First-principles data

Crystal & Space group & Case & experimental value & Theory & Remark & Result \\
\hline
OSe3Te & No. 1 & - & - & HSE06 with spin-orbit coupling where it matters, at 300 K & - & electron density-of-states effective mass (HSE06) 1.91 m_e \\
C2N6Si3 & No. 167 & - & - & r2SCAN meta-GGA & no self-trapped carrier was found & EST(h⁺) 0.00 eV \\
Co5Ge7Rh16 & No. 123 & (001) facet, slab: large & - & r2SCAN meta-GGA & - & energy of nitrogen adsorption with the regularized-restored SCAN (r²SCAN) functional -0.57 eV; energy of oxygen adsorption with the regularized-restored SCAN (r²SCAN) functional 0.65 eV; E_ads(N) − E_ads(O) (r2SCAN) -1.22 eV \\
SrMnSi & P4/nmm & - & - & r²SCAN+rVV10 & - & magnetization M 0.00 μB per atom \\
Ba2Ti3TaAs4O2 & Cmmm & - & - & r2SCAN meta-GGA & - & theoretical density 6.30 g/cc; energy above the convex hull of competing phases 50 meV/atom; cohesive energy (E_coh) 5.30 eV/atom; total DOS at the Fermi energy 0.31 per eV per atom \\
InTe2Y & No. 194 & - & - & r²SCAN+rVV10 & - & magnetization M 0.00 μB per atom \\
Ba4CaHg2Si2 & I4/mcm & face: (0 0 1) & - & r²SCAN+rVV10, with faces that a learned potential relaxed and DFT didn't & - & E_form of a 5 nm particle from MLFF-relaxed slabs not re-relaxed in DFT -0.304 eV/atom \\
Ba4Ge3O14PbZn2 & No. 4 & - & - & r2SCAN meta-GGA & - & G-modulus 31 GPa; Young's modulus 81 GPa \\
K6Mo2O9 & No. 164 & - & - & r2SCAN meta-GGA & - & computed band gap Eg 1.82 eV \\
ordered Hf0.5Ti0.5O2 & No. 109 & - & Hf0.5Ti0.5O2 (Pbcn): density = 7.21 g/cm³ & r2SCAN meta-GGA & - & theoretical density 7.00 g/cc; energy above the convex hull of competing phases 50 meV/atom; cohesive energy (E_coh) 7.25 eV/atom \\
AuF6K & No. 148 & - & - & r²SCAN+rVV10 & - & theoretical density 5.23 g/cc; energy above the convex hull of competing phases -135 meV/atom; cohesive energy (E_coh) 2.98 eV/atom \\
LaP5 & No. 11 & - & - & HSE06 hybrid DFT & - & computed band gap Eg 0.61 eV \\
AlGeTe & No. 156 & - & - & r²SCAN+rVV10 & - & theoretical density 4.48 g/cc; energy above the convex hull of competing phases -37 meV/atom; cohesive energy (E_coh) 3.77 eV/atom \\
C3NaY4 & No. 194 & - & - & r2SCAN meta-GGA & - & theoretical density 3.88 g/cc; energy above the convex hull of competing phases 98 meV/atom; cohesive energy (E_coh) 5.34 eV/atom; total DOS at the Fermi energy 0.41 per eV per atom \\
Ac2CuO4 & I4/mmm & - & - & r2SCAN meta-GGA & - & theoretical density 9.46 g/cc; energy above the convex hull of competing phases -18 meV/atom; cohesive energy (E_coh) 6.02 eV/atom \\
CaO3S & No. 14 & - & CaO3S (phase not stated): formation enthalpy = -1156 kJ/mol (298 K) & r2SCAN meta-GGA & - & formation enthalpy -2.35 eV/atom \\
SbSe3Ta3 & No. 176 & - & - & HSE06 hybrid DFT & - & computed band gap Eg 0.00 eV \\
Ac2Se7Si2 & No. 14 & - & - & HSE06 hybrid DFT & - & computed lowest direct bandgap 2.75 eV \\
Ni5O12Ta3 & No. 161 & - & - & r2SCAN meta-GGA & the magnetic order is undecided & magnetization M 0.45 μB per atom \\
KN9Sc6Zr2 & No. 164 & - & - & r²SCAN, with the LDA for the positron & - & defect-free positron lifetime τ_bulk 167 ps \\
Ba4O8Pd2Sn & No. 71 & - & - & HSE06 hybrid DFT & - & computed band gap Eg 1.56 eV \\
ReAl2 & Immm & - & - & r2SCAN meta-GGA & - & formation enthalpy -0.29 eV/atom \\
Ga2SeTe2 & No. 9 & - & - & r²SCAN+rVV10 & - & theoretical density 5.36 g/cc; cohesive energy (E_coh) 3.24 eV/atom \\
O5PaV & No. 28 & (120) facet & - & r2SCAN meta-GGA & may be polar & surface energy per unit area 0.98 J m-2 \\